Calculated properties

PBEsol+DMFT at 600 K predicts that CrIr2MoO10 (space group P1) (double counting: following, bands: pbesol, kelvin: 600) has a smaller of the magnetic-ion shares of the valence and conduction band edge states in DMFT, taken as 0 when no gap exists or a wide band sets it of 0.00 %.
r2SCAN+U gives LaCo$_{2}$AlO$_{5}$ (space group P$\bar{1}$) a volume of 10.6 Å³/atom.
r²SCAN gives NaAgCuAuS$_{2}$ (space group I$\bar{4}$m2) a volume of 19.6 Å³/atom.
r²SCAN gives GaZrTaN$_{4}$ (space group Pnma) (non-spin-polarized) an E$_{f}$ of -1.11 eV atom⁻¹.
r²SCAN gives ScOsO$_{4}$ (space group I4$_{1}$md) a net spin moment of 0.00 μB per atom.
PBEsol+DMFT at 600 K with a fixed double counting predicts that BaYCuFeO$_{5}$ (space group P4mm) (double counting: fixed, kelvin: 600) has a smaller of the magnetic-ion shares of the valence and conduction band edge states in DMFT, taken as 0 when no gap exists or a wide band sets it of 0.00 %.
r²SCAN gives Fe$_{2}$Co$_{3}$Ge (space group P$\bar{3}$m1) a density ρ of 8.61 g/cc, a ΔE vs. competing phases of 5 meV atom⁻¹, a cohesive energy of 4.77 eV atom⁻¹ and a density of states at the Fermi level of 0.17 per eV per atom.
r2SCAN+rVV10 predicts that Hf$_{3}$P$_{2}$S$_{3}$ (space group P3m1) has an E$_{f}$ of -1.54 eV atom⁻¹.
r2SCAN+U predicts that Fe$_{3}$OF$_{7}$ (space group P2/m) has a net spin moment of 0.00 μB per atom.
DD-r2SCANH with spin-orbit coupling gives NbO$_{2}$I (space group Pnma) a calculated band gap of 2.06 eV.
PET-MAD, harmonic, on a structure that the potential relaxed and DFT didn't gives AlSnAsO$_{4}$ (space group Pmc2$_{1}$) a frequency of the softest zone-centre optic mode with a machine-learning interatomic potential (negative when imaginary) of 64 1/cm, a ML-potential frequency of the top Gamma-point phonon excluding the LO shift of 767 1/cm, a MLIP-predicted frequency of the softest cell-doubling mode (negative for an unstable mode) of 36 1/cm, a MLIP minimum phonon frequency ω$_{min}$ (negative if imaginary, otherwise 0) of 0 1/cm, a highest phonon wavenumber calculated with a machine-learning force field of 781 1/cm and a mean phonon frequency ⟨ω⟩ (MLIP) of 366 1/cm.
r²SCAN predicts that Co$_{6}$Ir (space group C2/c) has a largest site-resolved magnetic moment of 1.97 Bohr magnetons, a magnetic polarization J of 1.70 T, a spin polarization ratio at the Fermi energy (absolute value) of 66 % and an energy advantage of parallel spin alignment over the best alternative arrangement of 113 meV per magnetic atom.
r²SCAN gives V$_{3}$Co (space group Fm$\bar{3}$m) a volume of 12.4 Å³/atom.
r²SCAN gives IrAl$_{3}$ (space group P6$_{3}$/mmc) a net spin moment of 0.00 μB per atom.
r²SCAN predicts that BaNi$_{9}$ (space group P$\bar{3}$) has a K$_{0}$ of 62 GPa.
r²SCAN predicts that RuSi$_{3}$ (space group C2/c) has a calculated band gap of 0.00 eV.
r2SCAN+U predicts that Li2FeF4 (space group Pmmm) has a largest site-resolved magnetic moment of 3.40 Bohr magnetons, a magnetic polarization J of 0.00 T and an energy advantage of parallel spin alignment over the best alternative arrangement of -4 meV per magnetic atom.
r2SCAN+rVV10 gives AsF$_{5}$ (space group I4/m) an E$_{f}$ of -2.22 eV atom⁻¹.
r2SCAN+rVV10 predicts that RuTaO$_{5}$ (space group Cc) has a largest site-resolved magnetic moment of 1.11 Bohr magnetons, a magnetic polarization J of 0.00 T and an energy advantage of parallel spin alignment over the best alternative arrangement of -225 meV per magnetic atom.
r2SCAN+rVV10 predicts that Mn4Fe3Sb3 (space group R3m) has a net spin moment of 1.89 μB per atom.
r2SCANh gives Li6ScMg6AlP8 (space group F-43m) a volume of 19.1 Å³/atom.
r²SCAN gives CdTlAs (space group R$\bar{3}$m) a volume of 27.9 Å³/atom.
r²SCAN predicts that GaNbO$_{2}$ (space group P$\bar{1}$) has a density ρ of 5.55 g/cc, a ΔE vs. competing phases of 52 meV atom⁻¹, a cohesive energy of 5.78 eV atom⁻¹ and a density of states at the Fermi level of 0.12 per eV per atom.
r2SCAN+rVV10 gives ZnSnO (space group Pm) a net spin moment of 0.00 μB per atom.